## atomic Al adsorbed on Al/Rh-terminated RhAl(110)
rev-vdW-DF2 results
shortest bond from adsorbate Al to surface Rh: 2.39 Å
shortest bond from adsorbate Al to surface Al: 2.87 Å

## Al(CH3)2Cl_ads on rhodium (211)
rev-vdW-DF2 results
remark: some starts fell apart, so it may be short-lived
shortest bond from adsorbate Al to surface Rh: 2.45 Å
shortest bond from adsorbate C to surface Rh: 2.12 Å
shortest bond from adsorbate Cl to surface Rh: 2.42 Å
longest Al-C bond length within the adsorbate: 2.42 Å
Al-Cl bond length within the adsorbate: 2.31 Å